DFT results

| compound | space group | case | method | remark | result |
|---|---|---|---|---|---|
| initially bare Al(111), then modified (added H: 7.3 per nm²) | - | recoil ejection of AlH from the surface, kick along the outward normal to the group AlH as a whole, which has 2 Al-Al and 3 Al-H bonds to the surface and whose Al lies 1.58 Å below the highest atom, 0.83 nm² cell at 0 K | r2SCAN | this method missed its lab check on differences between elements' cohesive energies | frozen-fragment dissociation energy for loss of neutral AlH 4.77 eV |
| organosilicate glass (SiCOH) with 25% of its bridges as Si-CH2-Si (Si32C16O48H32 model) | - | reaction Si-C + H2S → Si-SH + H-C of one molecule with one Si-C bond, scission of a representative 1.84 Å bond, with 3 O and 1 C around the attacked silicon and 2 H and 2 Si around the leaving carbon, whose other bonds lie 110°, 110° and 110° from it | rev-vdW-DF2 on r2SCAN+rVV10 geometries | barely checked against measurements; the glass is a bond-switching model; other bonds change too; probably about 0.2 eV too low, to judge by coupled cluster on molecules | transition-state energy relative to the gas-phase molecule and pristine glass 2.49 eV; ΔE‡ relative to the molecule's lowest minimum beside the bond 2.97 eV |
| hexagonal Co | P63/mmc, #194 | uniaxial strain ⊥ (11-20), zero transverse strain | PBEsol | past the first instability in PBEsol | minimum acoustic wave modulus ρv_min² (12% strain in tension) -1.5 GPa; minimum acoustic wave modulus ρv_min² (15% strain in tension) -14.5 GPa; minimum acoustic wave modulus ρv_min² (18% strain in tension) -13.2 GPa; minimum acoustic wave modulus ρv_min² (27% strain in tension) -21.5 GPa; minimum acoustic wave modulus ρv_min² (42% strain in tension) -5.7 GPa |
| monoclinic HfO2 | P21/c | Cd on Hf's site, charge -1, spin 1/2, about C1 symmetry, nucleus: Cd with 7 O at 2.15 to 2.46 Å, part of the defect, 2.46 Å from the atom with the most spin | r2SCAN on HSE06 geometries | this charge is never the stable one | site spin magnetisation (Voronoi-cell integration) 0.028 electrons |
| wurtzite GaN | - | pair made of a B dopant on a Ga site and a P dopant on a N site, q = +1, S = 1/2, approximate Cs symmetry | r2SCAN on HSE06 geometries | this charge is never the stable one | summed spin population Σρ(B) 0.04 electrons; summed spin population Σρ(Ga) 0.03 electrons; summed spin population Σρ(N) 0.62 electrons; summed spin population Σρ(P) 0.30 electrons |
| diamond-cubic Ge | Fd-3m, #227 | pair made of a substitutional Al atom and a substitutional N atom, at the measured lattice, charge -1, spin 1/2, about Cs symmetry, nucleus: Ge with 4 Ge at 2.45 Å, 6.22 Å from the atom with the most spin | HSE06 | this charge is never the stable one; the isotropic part lacks core polarization | germanium-73 hyperfine tensor eigenvalue closest to zero -9.26 MHz; ⁷³Ge hyperfine principal value A2 (ordered by magnitude) -9.55 MHz; largest-magnitude principal value of the ⁷³Ge hyperfine tensor -12.2 MHz |
| B substituting for W in amorphous WSi2 | - | averaged over sites | PBEsol on r2SCAN geometries | not checked against measurements; a learned potential made the glass; some hops differ from the host atom's; only 1 site gave a value; sites were chosen for an easy hop of the host's atom | defect-pair binding energy with a neighbouring V_W (positive: attractive, negative: repulsive) 0.28 eV; activation energy of the vacancy hop relative to that of W itself (difference in barriers minus vacancy binding) -0.82 eV |
| free-standing (001) slab of polar orthorhombic (Pca21) Hf0.5Zr0.5O2 with 6 cation layers | - | P ∥ c, Hf/Zr layer-ordered, 1×2 supercell, passivated by 2 OH⁻ on the +P face and 2 H⁺ on the −P face, 1 Mg_Hf + 1 V_O per 53 Å², dopants in the top cation layer of the −P face | r2SCAN on r2SCAN+rVV10 geometries | the same calculation in r2SCAN+rVV10 missed its lab check; includes a lasting rearrangement of the host; the doped film is only metastable with the dopants in the middle; includes a rearrangement of a face with the dopants in the middle | segregation energy relative to the film centre, negative if favourable -1.017 eV per Mg |